DFT results

According to r2SCAN, tetragonal LaCdSbO (P4/nmm, no. 129) has a density of 6.99 g/cm³, an energy above competing phases of -34 meV/atom and a cohesive energy of 4.51 eV/atom. According to a model fitted to full electron-phonon transport (PBEsol, on bands fitted to HSE06's, with spin-orbit coupling), BeGeP2 (I-42d) has a best power factor with holes, as a mean over directions, by a model fitted to full matrix elements of 37 μW/(cm K²). At the Eliashberg theory (on r²SCAN's linear response, with PBEsol's spin-orbit correction) level, RbIn2Sn2 (I4/mmm) shows a Sommerfeld coefficient γ in r2SCAN, with any correction for spin-orbit coupling of 3.51 mJ/(mol K²), a superconducting temperature by anisotropic Eliashberg theory in r2SCAN, with any correction for spin-orbit coupling of 0.0 K, an electron-phonon coupling λ of 0.36, a superconducting temperature by isotropic Eliashberg theory of 0.0 K, a product of λ and the phonons' mean square energy in r2SCAN, with any correction for spin-orbit coupling of 33 meV² and a logarithmic mean energy of the phonons that couple in r2SCAN, with any correction for spin-orbit coupling of 7.4 meV. At the G₀W₀@r²SCAN level, hexagonal In4Se3S (P6_3mc, no. 186) shows a complexity factor of the electrons by G0W0 of 1, an electron mass by G0W0, in the lightest direction of 0.13 mₑ, an electron mass by G0W0, in the heaviest direction of 0.16 mₑ, an assured complexity factor of the electrons by G0W0 of 1 and an assured density-of-states mass of the electrons by G0W0 of 0.15 mₑ.